Calculated properties

crystal  symmetry  case  theory  remark  result
(0001)-oriented AlN with three-quarters of a monolayer of fluorine atoms, referenced to the topmost aluminum layer  -  surface Al atom (bonded to F and 3 N; 1.7 Å below the adsorbate-free surface's top heavy atom; one of 2 alike) beside intact adsorbed HfCl4, adsorbed at an areal density of 1.00/nm²  PBEsol ΔSCF on r2SCAN+rVV10 geometries  its lab check passed, but had no case like this; the slab has an unscreened polarization field; the slab's own field lowers the top's lines by roughly 0.55 eV against the substrate's; its calibration, in a metal, may not carry over; a bond of the surface opens  core-level Al 2p3/2 binding energy (from the vacuum level of the adsorbate-free surface, calibrated to one measured line) 79.56 eV
amorphous InGaZnO4 with a low mass density of 5.53 g cm⁻³  -  In atom (bonded to 5 O; 2.54 Å from the defect) at interstitial H (charge +1; as a hydroxyl; nearest metals In at 2.5 Å, Zn at 2.6 Å, Zn at 2.8 Å, Ga at 2.9 Å and Zn at 3.2 Å)  r2SCAN meta-GGA  not checked against measurements; a learned potential made the glass; without the cell's charged background, about 0.2 eV higher per unit of positive charge; with the core hole its sign may differ  initial-state In 1s binding-energy shift (relative to its element's mean in the defect-free film) 0.45 eV; initial-state In 1s binding-energy shift (relative to the same atom without the defect) 0.25 eV
α-cristobalite SiO2(101) surface with a single-silanol density of 4.9 nm⁻²  -  reaction O-HfI3* + H2O → O-HfI2(OH)* + HI (co-reactant's ligand exchange; following O-H* + HfI4 → O-HfI3* + HI; the grafted Hf is bonded to one O and one OH of the surface), cell cross-section 1.63 nm² parallel to the surface  ωB97M-V//r2SCAN+rVV10  not checked against measurements  adsorption energy before reaction (negative if bound) -1.12 eV; reaction energy (from the separated reactants to the separated products) 0.07 eV; reaction energy (from the separated reactants to the adsorbed products, before desorption) -0.32 eV; desorption energy of the gaseous product 0.39 eV
one vanadium atom on an unsupported, defect-free monolayer of 1T-HfSe2  -  where the atom settles on the sheet  r2SCAN+rVV10  -  Bader charge of V 1.13 e; shortest V-Se distance 2.39 Å; shortest V-Hf distance 3.23 Å
clean Cu(100)  -  etch step Cl2(g) → 2 Cl (each on 4 Cu) (Cl2 breaking its Cl-Cl bond), simulation cell with a 1.01 nm² cross-section parallel to the surface  r2SCAN+rVV10  not checked against measurements; no saddle was found  activation barrier (from the start of the path) 0.00 eV
the gas-phase reaction Al(CH3CH(CH3)O)(C2H5)2 → AlH(CH3CH(CH3)O)(C2H5) + C2H4  -  -  PBE0-D3(BJ)  the same calculation in ωB97M-V missed its lab check on main-group barriers  activation enthalpy at 298 K (one step) 143.0 kJ/mol; activation entropy at 298 K and 1 bar (one step) -18 J/(mol K)
gas-phase dissociation Ni(PMe3) → Ni + PMe3  -  -  B2GP-PLYP-D3(BJ)//ωB97X-D3(BJ)  not checked against measurements; the double hybrid and the other functionals disagree; a ground state's spin is unsure  bond dissociation energy at 0 K 2.35 eV
Al on Ru's site in amorphous Ru37Ta37N26  -  mean over sites  r2SCAN meta-GGA  a learned potential made the glass  Bader charge of Al 1.46 e; Bader volume of Al 8.1 Å³; magnetic moment of Al 0.0 μB; distance from Al to its nearest atom 2.52 Å
amorphous oxide with a metal composition of In:Ga:Zn = 3:1:1  -  O atom (bonded to 3 In and 1 Zn; 2.59 Å from the defect) at an O vacancy holding two H (charge 0; as two H on metals; the missing O was bonded to 2 In and 2 Zn; nearest metals Zn at 1.9 Å, In at 2.2 Å, Zn at 2.5 Å, In at 2.5 Å and Zn at 3.0 Å)  r2SCAN meta-GGA  not checked against measurements; a learned potential made the glass; with the core hole its sign may differ  initial-state O 1s binding-energy shift (relative to its element's mean in the defect-free film) -0.17 eV; initial-state O 1s binding-energy shift (relative to the same atom without the defect) 0.15 eV
amorphous SiO2 on amorphous InGaZnO4 (model 2)  -  Si atom (bonded to 4 O at 1.56 to 1.88 Å; 2.9 Å from the defect's centre; 4.9 Å into the amorphous SiO2 from the interface) at an O vacancy (charge +2; 4.4 Å into the amorphous SiO2 from the interface) in a stack  HSE06 ΔSCF  atoms' shifts narrowly missed their lab check; one small model of the interface; not converged with the cell's size; the frozen core made Si's shifts 12% too large in test molecules  core-level Si 2p binding-energy shift (relative to the same atom without the defect) 2.37 eV
the gas-phase ligand exchange MoOCl4 + SiH2Cl2 → MoH(O)Cl3 + SiHCl3  -  -  CCSD(T)//ωB97X-D3(BJ)  not checked against measurements; its basis overbinds saddles with such heavy atoms, so the barrier is probably too low  activation enthalpy at 298 K (from separated reactants, singlet path) 66.2 kJ/mol
gaseous n-C5H12  -  name: pentane  binary-encounter-Bethe (BEB) theory on Hartree-Fock orbitals with an ωB97M-V threshold  not checked against measurements  electron-impact ionization rate coefficient (Maxwellian electrons, kT = 2 eV) 1.6e-16 m³/s; electron-impact ionization rate coefficient (Maxwellian electrons, kT = 3 eV) 1.7e-15 m³/s; electron-impact ionization rate coefficient (Maxwellian electrons, kT = 5 eV) 1.4e-14 m³/s; electron-impact ionization rate coefficient (Maxwellian electrons, kT = 10 eV) 8.5e-14 m³/s
fluorinated alpha-Al2O3(0001), 15.3 F/nm²  -  ligand transfer F* + CCl4 → Cl* + CFCl3, which hands Cl to a top Al atom (originally bonded to 3 O and 3 F), simulation cell with a 1.37 nm² cross-section parallel to the surface  HSE06-D3(BJ)//r2SCAN+rVV10  not checked against measurements; a surface atom is also pulled from its site; the product has a lower form  reaction energy (from the separated reactants to the separated products) 2.52 eV; desorption energy of the gaseous product 0.38 eV
the gas-phase dissociative ionization e⁻ + tBuCOOH → tBu + HOCO⁺ + 2 e⁻  -  parent molecule: pivalic acid  PBE0-D3(BJ)//ωB97X-D3(BJ)  -  thermochemical threshold energy at 0 K 11.73 eV
beta-Si3N4  P63/m  N on Si's site, charge -3, atom: N with 2 Si at 1.61 Å, 1.9 Å from the defect  r2SCAN meta-GGA  -  Bader charge of N (ground state) -2.21 e; change in the Bader charge of N (from the perfect crystal) 0.10 e
an interstitial N2 molecule in amorphous Ga-Zn oxide (Ga:Zn = 1:5)  -  at a site beside a void where it rests at charge 0 as an N2 molecule, with N bonded to no metal, and N bonded to Zn at 2.39 Å, Fermi level at the conduction band minimum, against N2 gas  DD-PBE0  a learned potential made the glass; not checked against measurements; without dispersion; one site in one model  formation energy (charge 0) 0.69 eV
(-131) twin boundary of monoclinic HfO2  -  -  r2SCAN meta-GGA  not checked against measurements  grain boundary energy 1.356 J/m²; excess volume per area 0.22 Å
bare Mo(110)  -  N atom (bonded to 2 C and Ta; one of 2 alike) of intact adsorbed Ta(NMe2)5, coverage 0.89 per nm²  RPBE ΔSCF on r2SCAN+rVV10 geometries  not checked against measurements; partly dissociated, with a bond stretched by over 18%; at best metastable, as a reacted form is lower; the hole is probably overscreened in this small cell; a charge-transfer final state, so the main line may lie higher  core-level N 1s binding-energy shift (relative to N bonded to 2 C and Ta in gaseous Ta(NMe2)5, 1.45, 1.45 and 1.98 Å from its heavy neighbours, after adding the adsorbate-free surface's work function) -0.81 eV
forward step Ni(CH3N(CH2)CH2CH2N(CH3)CH3)* → Ni* + CH3N(CH2)CH2CH2N(CH3)CH3* on the mixed Ni/Si-terminated NiSi(111) surface  -  -  harmonic transition-state theory on RPBE//rev-vdW-DF2  the surface itself rearranges  log10 of the forward rate constant in s⁻¹ (200 °C) 2.3; log10 of the forward rate constant in s⁻¹ (300 °C) 4.1; log10 of the forward rate constant in s⁻¹ (400 °C) 5.4
gaseous CrO2Cl  -  name: chlorodioxochromium  ωB97M-V//ωB97X-D3(BJ)  not checked against measurements; spin-contaminated  anion vertical detachment energy 4.03 eV
the reaction CH2* + O* → CH* + OH* on Ru(10-15)  -  -  rev-vdW-DF2  -  C-H distance in the transition state (breaking bond) 1.34 Å; H-O distance in the transition state (forming bond) 1.35 Å; magnitude of the transition state's imaginary frequency (rigid slab) 1409 cm-1; net Bader charge on the adsorbate in the transition state -1.13 e; zero-point correction to the forward barrier -0.13 eV
one I-for-Si substitution 4.5 Å deep in CoSi2(111) with Si termination  -  -  RPBE on rescaled rev-vdW-DF2 geometries  the same calculation in rev-vdW-DF2 missed its lab check on pure metals; the thin clean slab is slightly more stable with its upper planes slid  substitution energy (I taken from gaseous HI minus ½ H2, Si returned to solid Si) 3.95 eV; segregation energy (from the like site 6.1 Å deep, negative if this site is favored) 0.00 eV
shorted parallel-plate capacitor made of (0001)-oriented WZ GaN and (111)-oriented, zirconium-terminated ZrN electrodes  -  film: 8 cation layers, single domain, electrodes: cubic (B1) ZrN strained to film, interfaces: abrupt  r2SCAN+rVV10  the same calculation in HSE06 missed its lab check; carriers spilled into the film in r2SCAN+rVV10, so barriers and fields reflect a pinned band edge, not the interface; in GaN, electron barriers came out too high and hole barriers too low  electron barrier (interface that the polarization points away from) -1.00 eV; electron barrier (interface that the polarization points toward) 0.85 eV; hole barrier (interface that the polarization points away from) 3.28 eV; hole barrier (interface that the polarization points toward) 1.43 eV
AlMe2Cl adsorbed on GaN(0001), with three Cl for every four top Ga atoms  -  molecular adsorption, coverage 0.95 nm⁻²  r2SCAN+rVV10  the slab has an unscreened polarization field; at best metastable, as a reacted form is lower in r2SCAN+rVV10; a bond of the surface opens  deformation energy of the surface 1.97 eV; deformation energy of the adsorbate 2.47 eV; interaction energy of the deformed adsorbate and surface -5.16 eV; nonlocal dispersion term of the adsorption energy -0.39 eV
Ru_Ir substitutional defect in amorphous Ir45Ta55  -  averaged over sites  RPBE on r2SCAN geometries  not checked against measurements; a learned potential made the glass; only 2 sites gave a value; sites were chosen for an easy hop of the host's atom  binding energy to a neighbouring Ir vacancy (positive if they attract) -0.07 eV; barrier to hop into a neighbouring Ir vacancy 0.86 eV
6-atom Au cluster on the bare TaC(100) surface  -  lowest-energy isomer identified, without surface reaction  GGA-PBEsol  the same calculation in r2SCAN+rVV10 missed its lab check; a larger cell may hold a lower, longer shape  binding energy per atom against isolated adatoms (positive if bound) 0.42 eV; energy to detach one atom as an isolated adatom 0.58 eV; energy per atom relative to the bulk metal 0.49 eV; binding energy per atom against free atoms (positive if bound) 3.25 eV; energy to split into adsorbed clusters of 4 and 2 atoms 1.08 eV; energy to split into adsorbed clusters of 3 and 3 atoms 1.11 eV
polar dissociation of an isolated GeHF2Cl molecule to GeHFCl⁺ and F⁻ by electron impact  -  -  PBE0-D3(BJ)//ωB97X-D3(BJ)  not checked against measurements  thermochemical threshold energy at 0 K 10.54 eV
reactant complex of the gas-phase reaction Hf(CH3O)3Cp + Si(OH)(NH2)3 → Hf(OSi(NH2)3)(CH3O)3 + CpH  -  singlet; second reactant: a molecular model of a silanol on nitride; surface modeled: silicon nitride  PBE0-D3(BJ)//ωB97X-D3(BJ)  not checked against measurements  enthalpy at 298 K relative to the separated reactants -59.0 kJ/mol
TiN(001)–amorphous ZrO2–TiN(001) junction  -  Ti atom (bonded to 5 N at 2.04 to 2.14 Å; in the electrode's outer plane) in a stack  r2SCAN meta-GGA  one small model of the interface; the stack has a lower, rebuilt form  Bader charge of Ti (ground state) 1.69 e
a-In-Zn-O (cation ratio In:Zn = 1:1)  -  O atom (neighbours Zn at 1.89 Å (which has 3 O), Zn at 1.98 Å (4 O), In at 2.11 Å (6 O); 3.25 Å from the defect) at an O vacancy (charge +1; the missing O was bonded to 1 In and 3 Zn; nearest metals In at 1.7 Å, Zn at 2.2 Å, Zn at 2.4 Å, Zn at 2.9 Å and Zn at 3.3 Å)  LAK on r2SCAN geometries  a learned potential made the glass; it may ionize in a larger cell; this form is never the stable one in HSE06  net s spin on the atom (in its PAW sphere) 0.005 electrons; net p spin on the atom (in its PAW sphere) 0.054 electrons
4H-silicon carbide  P6_3mc, #186  C_i, most favourable atomic arrangement for each defect charge  DD-r2SCAN  the spin is unsure; not checked against measurements  relaxation volume (charge 0) 13.2 Å³; slope of the formation energy with tensile biaxial strain in the (001) plane (charge 0) -372 meV/%; slope of the formation energy with tensile strain under uniaxial stress along [100] (charge 0, minimum over orientations) -201 meV/%; slope of the formation energy with tensile strain under uniaxial stress along [100] (charge 0, maximum over orientations) -43 meV/%
BN  F-43m  Fe on B's site, in its lowest form at each charge  HSE06 hybrid DFT  not checked against measurements  transition level above valence band (+1/0) 1.52 eV; pressure coefficient of the transition level's height above the valence band (+1/0) 17 meV/GPa; pressure coefficient of the transition level's depth below the conduction band (+1/0) -13 meV/GPa